Relaxed structures from a DFT study of CH3CH(CH3)N adsorbed on Co/Si-terminated CoSi2(110)

They can include metastable forms and reference structures, such as a clean host or a free molecule. Learned potentials proposed many of the starting structures, and made any amorphous part.

A slab (C3Co30H7NSi60), relaxed in rev-vdW-DF2 with the first 54 atoms held:
101
Lattice="11.3475 0 0 -3.7825 10.6985 0 0 0 25" pbc="T T F"
Co 0 0 6
Si 6.935 0.446 6
Si 9.456 1.337 6
Co 5.043 1.783 6
Si 0.63 2.229 6
Si 3.152 3.12 6
Co -1.261 3.566 6
Si 5.674 4.012 6
Si 8.195 4.904 6
Co 3.783 5.349 6
Si -0.63 5.795 6
Si 1.891 6.687 6
Co -2.522 7.132 6
Si 4.413 7.578 6
Si 6.935 8.47 6
Co 2.522 8.915 6
Si -1.891 9.361 6
Si 0.63 10.253 6
Si 1.261 0.446 7.891
Co 8.195 0.892 7.891
Si 3.783 1.337 7.891
Si 6.304 2.229 7.891
Co 1.891 2.675 7.891
Si 8.826 3.12 7.891
Si 0 4.012 7.891
Co 6.935 4.458 7.891
Si 2.522 4.904 7.891
Si 5.043 5.795 7.891
Co 0.63 6.241 7.891
Si 7.565 6.687 7.891
Si -1.261 7.578 7.891
Co 5.674 8.024 7.891
Si 1.261 8.47 7.891
Si 3.782 9.361 7.891
Co -0.63 9.807 7.891
Si 6.304 10.253 7.891
Co 0 0 9.783
Si 6.935 0.446 9.783
Si 9.456 1.337 9.783
Co 5.043 1.783 9.783
Si 0.63 2.229 9.783
Si 3.152 3.12 9.783
Co -1.261 3.566 9.783
Si 5.674 4.012 9.783
Si 8.195 4.904 9.783
Co 3.783 5.349 9.783
Si -0.63 5.795 9.783
Si 1.891 6.687 9.783
Co -2.522 7.132 9.783
Si 4.413 7.578 9.783
Si 6.935 8.47 9.783
Co 2.522 8.915 9.783
Si -1.891 9.361 9.783
Si 0.63 10.253 9.783
Co 8.192 0.895 11.624
Co 6.936 4.453 11.623
Co 0.636 6.237 11.65
Co 5.674 8.024 11.65
Si 1.258 0.443 11.678
Si 3.797 1.341 11.694
Si 6.293 2.225 11.706
Co 1.891 2.675 11.651
Si 8.835 3.124 11.704
Si -0.014 4.009 11.695
Si 2.525 4.908 11.678
Si 5.042 5.793 11.707
Si 7.569 6.684 11.707
Si -1.259 7.583 11.678
Si 1.26 8.464 11.678
Si 3.776 9.364 11.708
Co -0.637 9.811 11.652
Si 6.305 10.255 11.706
Co 0.041 0.038 13.54
Si 6.956 0.446 13.537
Si 9.437 1.327 13.531
Si 0.619 2.249 13.528
Si 3.166 3.105 13.524
Si 5.695 4.03 13.542
Si 8.174 4.899 13.53
Co 3.742 5.317 13.543
Si -0.611 5.781 13.535
Co -2.462 7.129 13.539
Si 4.424 7.584 13.55
Si 6.932 8.467 13.548
Co 2.465 8.915 13.543
Si 0.617 10.268 13.53
Co 5.048 1.783 13.577
Co 10.082 3.568 13.577
Si 1.899 6.687 13.575
Si -1.901 9.36 13.574
N 5.674 8.026 14.698
C 5.649 8.028 16.17
H 6.575 6.063 16.341
H 5.028 10.113 16.312
H 7.721 7.424 16.44
H 6.791 9.863 16.417
H 4.652 7.651 16.467
C 6.713 7.082 16.73
C 5.811 9.45 16.711
H 6.664 7.053 17.829
H 5.753 9.454 17.81

A slab (C3Co30H7NSi60), relaxed in rev-vdW-DF2 with the first 54 atoms held:
101
Lattice="11.3475 0 0 -3.7825 10.6985 0 0 0 25" pbc="T T F"
Co 0 0 6
Si 6.935 0.446 6
Si 9.456 1.337 6
Co 5.043 1.783 6
Si 0.63 2.229 6
Si 3.152 3.12 6
Co -1.261 3.566 6
Si 5.674 4.012 6
Si 8.195 4.904 6
Co 3.783 5.349 6
Si -0.63 5.795 6
Si 1.891 6.687 6
Co -2.522 7.132 6
Si 4.413 7.578 6
Si 6.935 8.47 6
Co 2.522 8.915 6
Si -1.891 9.361 6
Si 0.63 10.253 6
Si 1.261 0.446 7.891
Co 8.195 0.892 7.891
Si 3.783 1.337 7.891
Si 6.304 2.229 7.891
Co 1.891 2.675 7.891
Si 8.826 3.12 7.891
Si 0 4.012 7.891
Co 6.935 4.458 7.891
Si 2.522 4.904 7.891
Si 5.043 5.795 7.891
Co 0.63 6.241 7.891
Si 7.565 6.687 7.891
Si -1.261 7.578 7.891
Co 5.674 8.024 7.891
Si 1.261 8.47 7.891
Si 3.782 9.361 7.891
Co -0.63 9.807 7.891
Si 6.304 10.253 7.891
Co 0 0 9.783
Si 6.935 0.446 9.783
Si 9.456 1.337 9.783
Co 5.043 1.783 9.783
Si 0.63 2.229 9.783
Si 3.152 3.12 9.783
Co -1.261 3.566 9.783
Si 5.674 4.012 9.783
Si 8.195 4.904 9.783
Co 3.783 5.349 9.783
Si -0.63 5.795 9.783
Si 1.891 6.687 9.783
Co -2.522 7.132 9.783
Si 4.413 7.578 9.783
Si 6.935 8.47 9.783
Co 2.522 8.915 9.783
Si -1.891 9.361 9.783
Si 0.63 10.253 9.783
Co 0.627 6.246 11.623
Co -0.629 9.802 11.622
Si 1.261 0.443 11.706
Co 8.202 0.888 11.653
Si 3.787 1.333 11.706
Si 6.306 2.233 11.677
Co 1.891 2.675 11.65
Si 8.826 3.116 11.678
Si -0.005 4.016 11.707
Co 6.927 4.461 11.656
Si 2.521 4.907 11.705
Si 5.04 5.793 11.678
Si 7.579 6.69 11.694
Si -1.271 7.574 11.706
Co 5.674 8.024 11.652
Si 1.271 8.474 11.704
Si 3.768 9.358 11.694
Si 6.309 10.258 11.678
Si 6.95 0.43 13.532
Co 5.102 1.777 13.539
Si 0.642 2.235 13.549
Si 3.147 3.117 13.546
Co 10.031 3.568 13.542
Si 8.188 4.921 13.527
Co 3.821 5.389 13.54
Si -0.606 5.797 13.538
Si 1.869 6.676 13.532
Si 4.398 7.598 13.525
Si 6.952 8.454 13.522
Si -1.869 9.379 13.542
Si 0.607 10.246 13.53
Co 7.528 10.665 13.543
Si 9.472 1.341 13.573
Si 5.654 4.007 13.57
Co -2.516 7.132 13.577
Co 2.518 8.918 13.578
N 1.893 2.675 14.698
C 1.873 2.668 16.171
H 2.757 0.683 16.331
H 1.291 4.762 16.328
H 3.933 2.02 16.425
H 3.048 4.479 16.424
H 0.87 2.307 16.467
C 2.919 1.699 16.721
C 2.062 4.082 16.72
H 2.877 1.668 17.82
H 2.009 4.08 17.819

A slab (C3Co30H7NSi60), relaxed in rev-vdW-DF2 with the first 54 atoms held:
101
Lattice="11.3475 0 0 -3.7825 10.6985 0 0 0 25" pbc="T T F"
Co 0 0 6
Si 6.935 0.446 6
Si 9.456 1.337 6
Co 5.043 1.783 6
Si 0.63 2.229 6
Si 3.152 3.12 6
Co -1.261 3.566 6
Si 5.674 4.012 6
Si 8.195 4.904 6
Co 3.783 5.349 6
Si -0.63 5.795 6
Si 1.891 6.687 6
Co -2.522 7.132 6
Si 4.413 7.578 6
Si 6.935 8.47 6
Co 2.522 8.915 6
Si -1.891 9.361 6
Si 0.63 10.253 6
Si 1.261 0.446 7.891
Co 8.195 0.892 7.891
Si 3.783 1.337 7.891
Si 6.304 2.229 7.891
Co 1.891 2.675 7.891
Si 8.826 3.12 7.891
Si 0 4.012 7.891
Co 6.935 4.458 7.891
Si 2.522 4.904 7.891
Si 5.043 5.795 7.891
Co 0.63 6.241 7.891
Si 7.565 6.687 7.891
Si -1.261 7.578 7.891
Co 5.674 8.024 7.891
Si 1.261 8.47 7.891
Si 3.782 9.361 7.891
Co -0.63 9.807 7.891
Si 6.304 10.253 7.891
Co 0 0 9.783
Si 6.935 0.446 9.783
Si 9.456 1.337 9.783
Co 5.043 1.783 9.783
Si 0.63 2.229 9.783
Si 3.152 3.12 9.783
Co -1.261 3.566 9.783
Si 5.674 4.012 9.783
Si 8.195 4.904 9.783
Co 3.783 5.349 9.783
Si -0.63 5.795 9.783
Si 1.891 6.687 9.783
Co -2.522 7.132 9.783
Si 4.413 7.578 9.783
Si 6.935 8.47 9.783
Co 2.522 8.915 9.783
Si -1.891 9.361 9.783
Si 0.63 10.253 9.783
Co 8.194 0.896 11.619
Co 6.938 4.45 11.62
Co 5.675 8.021 11.65
Si 1.255 0.442 11.679
Si 3.798 1.34 11.694
Si 6.296 2.222 11.707
Co 1.892 2.674 11.656
Si 8.836 3.122 11.707
Si -0.014 4.007 11.694
Si 2.525 4.906 11.678
Si 5.045 5.79 11.706
Co 0.636 6.238 11.662
Si 7.569 6.679 11.706
Si -1.262 7.584 11.678
Si 1.258 8.467 11.675
Si 3.778 9.368 11.705
Co -0.64 9.811 11.652
Si 6.303 10.256 11.705
Co 0.036 0.034 13.543
Si 6.972 0.449 13.546
Si 9.425 1.314 13.546
Si 0.61 2.243 13.522
Si 3.175 3.102 13.523
Si 5.703 4.024 13.539
Si 8.165 4.897 13.542
Co 3.746 5.311 13.54
Si -0.635 5.773 13.522
Co -2.471 7.13 13.542
Si 4.415 7.59 13.541
Co 2.462 8.925 13.538
Si 0.615 10.269 13.527
Co 5.052 1.777 13.579
Co 10.08 3.563 13.577
Si 1.92 6.698 13.565
Si 6.918 8.465 13.551
Si -1.908 9.357 13.566
N 5.663 8.036 14.701
C 5.596 8.098 16.17
H 4.418 6.268 16.332
H 7.036 9.728 16.339
H 4.74 8.751 16.432
H 6.176 6.03 16.502
H 7.746 8.098 16.499
C 5.34 6.704 16.749
C 6.866 8.717 16.744
H 5.235 6.754 17.843
H 6.792 8.792 17.838

A slab (C3Co30H7NSi60), relaxed in rev-vdW-DF2 with the first 54 atoms held:
101
Lattice="11.3475 0 0 -3.7825 10.6985 0 0 0 25" pbc="T T F"
Co 0 0 6
Si 6.935 0.446 6
Si 9.456 1.337 6
Co 5.043 1.783 6
Si 0.63 2.229 6
Si 3.152 3.12 6
Co -1.261 3.566 6
Si 5.674 4.012 6
Si 8.195 4.904 6
Co 3.783 5.349 6
Si -0.63 5.795 6
Si 1.891 6.687 6
Co -2.522 7.132 6
Si 4.413 7.578 6
Si 6.935 8.47 6
Co 2.522 8.915 6
Si -1.891 9.361 6
Si 0.63 10.253 6
Si 1.261 0.446 7.891
Co 8.195 0.892 7.891
Si 3.783 1.337 7.891
Si 6.304 2.229 7.891
Co 1.891 2.675 7.891
Si 8.826 3.12 7.891
Si 0 4.012 7.891
Co 6.935 4.458 7.891
Si 2.522 4.904 7.891
Si 5.043 5.795 7.891
Co 0.63 6.241 7.891
Si 7.565 6.687 7.891
Si -1.261 7.578 7.891
Co 5.674 8.024 7.891
Si 1.261 8.47 7.891
Si 3.782 9.361 7.891
Co -0.63 9.807 7.891
Si 6.304 10.253 7.891
Co 0 0 9.783
Si 6.935 0.446 9.783
Si 9.456 1.337 9.783
Co 5.043 1.783 9.783
Si 0.63 2.229 9.783
Si 3.152 3.12 9.783
Co -1.261 3.566 9.783
Si 5.674 4.012 9.783
Si 8.195 4.904 9.783
Co 3.783 5.349 9.783
Si -0.63 5.795 9.783
Si 1.891 6.687 9.783
Co -2.522 7.132 9.783
Si 4.413 7.578 9.783
Si 6.935 8.47 9.783
Co 2.522 8.915 9.783
Si -1.891 9.361 9.783
Si 0.63 10.253 9.783
Co 8.192 0.899 11.62
Co 6.937 4.453 11.619
Co 5.672 8.027 11.65
Si 1.257 0.442 11.678
Si 3.797 1.342 11.694
Si 6.294 2.227 11.706
Co 1.89 2.674 11.655
Si 8.835 3.127 11.707
Si -0.015 4.008 11.694
Si 2.527 4.906 11.679
Si 5.044 5.792 11.705
Co 0.64 6.236 11.652
Si 7.57 6.681 11.706
Si -1.258 7.58 11.675
Si 1.262 8.464 11.678
Si 3.779 9.369 11.706
Co -0.636 9.81 11.662
Si 6.302 10.257 11.706
Co 0.035 0.036 13.541
Si 6.965 0.451 13.541
Si 9.428 1.325 13.539
Si 0.608 2.246 13.523
Si 3.171 3.103 13.524
Si 5.705 4.033 13.544
Si 8.158 4.899 13.546
Co 3.746 5.313 13.542
Si -0.613 5.778 13.528
Co -2.461 7.122 13.538
Si 6.932 8.455 13.542
Co 2.471 8.918 13.541
Si 0.635 10.274 13.522
Co 5.05 1.786 13.577
Co 10.079 3.571 13.579
Si 1.908 6.69 13.567
Si 4.428 7.582 13.55
Si -1.921 9.349 13.565
N 5.688 7.996 14.7
C 5.759 7.928 16.169
H 4.527 6.134 16.305
H 6.69 7.383 16.423
H 6.704 9.885 16.355
H 3.627 7.663 16.51
H 4.931 9.906 16.517
C 4.577 7.149 16.735
C 5.84 9.336 16.763
H 4.667 7.059 17.826
H 5.945 9.289 17.857
